DFT results

CaAl₂C₂ (space group Pnma, orthorhombic) by Meep, on r2SCAN with the gap of HSE06 => wire-grid extinction ratio at 193 nm 27.6 dB, wire-grid transmittance at 193 nm 29 %
Cd₄GeTeS₅ (010) (space group Cc, monoclinic) by r2SCAN meta-GGA => surface energy 0.38 J/m²
Mg4TeSe3 (space group R3m) by r2SCAN+rVV10 => formation energy -1.32 eV per atom
YMg₃As₃ (space group R3̄, rhombohedral) by r2SCAN meta-GGA => density 3.82 g/cm³, energy above competing phases 54 meV/atom, cohesive energy 3.58 eV/atom
ordered AgBe₃Ga₀.₅Al₀.₅O₅ (space group P3̄m1, trigonal) by r2SCAN meta-GGA => density 5.07 g/cm³, energy above competing phases 38 meV/atom, cohesive energy 5.64 eV/atom
Li₂Pt (space group P6/mmm, hexagonal) by r2SCAN meta-GGA => net magnetic moment 0.00 μB per atom
Ti₂GaB₂ (space group P6̄m2, hexagonal) by r2SCAN meta-GGA => volume 11.8 Å³ per atom
(ClF₂)(PF₆) (space group P1̄, triclinic) by r2SCAN+rVV10 => shear modulus 7 GPa, Young's modulus 18 GPa